Calculated properties

At the r2SCAN meta-GGA level, the (130) surface of ZrCuKS3 (Cmcm, orthorhombic) shows an E_surf of 0.4 J/m^2. At the r2SCAN meta-GGA level, the (100) surface of Heusler AlTiCu2 shows an E_surf of 2.1 J/m^2. According to r²SCAN+rVV10, the (10-12) surface of Sn2TlSe3 (P-3m1, trigonal) has an E_surf of 0.3 J/m^2. According to r2SCAN meta-GGA, the (110) surface of HfTa4Re5 (P4/mmm) has an E_surf of 3.3 J/m^2. At the r2SCAN meta-GGA level, the (411) surface of TiMo7 (Im-3m) shows an E_surf of 3.3 J/m^2. According to r2SCAN meta-GGA, the (20-21) surface of InPtPr (P-62m, hexagonal) has an E_surf of 1.1 J/m^2. According to r2SCAN meta-GGA, the (130) surface of CdEr4S2 (Cmcm, orthorhombic) has an E_surf of 0.9 J/m^2. According to DFT (PBEsol), the (10-14) surface of Co8NbHf2Sc (R3m, rhombohedral) (spin-paired calculation) has an E_surf of 2.7 J/m^2. At the r2SCAN meta-GGA level, the (210) surface of cherepanovite (RhAs) shows an E_surf of 0.9 J/m^2. According to r2SCAN meta-GGA, the (110) surface of chalcopyrite BeSiAs2 has an E_surf of 1.0 J/m^2. At the r2SCAN meta-GGA level, the (201) surface of Au11Mn3 (C2/m, monoclinic) shows an E_surf of 1.2 J/m^2. At the r2SCAN meta-GGA level, the (100) surface of Sc2BaF8 (C2/m, monoclinic) shows an E_surf of 0.4 J/m^2. At the r2SCAN meta-GGA level, the (211) surface of ZnNa2S2 (Ibam, orthorhombic) shows an E_surf of 0.4 J/m^2. At the r2SCAN meta-GGA level, the (10-14) surface of MoV3O6 (R3, rhombohedral) shows an E_surf of 1.7 J/m^2. At the r²SCAN+rVV10 level, the (30-1) surface of FeBiO (P2/c, monoclinic) shows an E_surf of 0.6 J/m^2. According to r2SCAN meta-GGA, the (201) surface of Al8Fe3 (C2/c, monoclinic) has an E_surf of 1.5 J/m^2.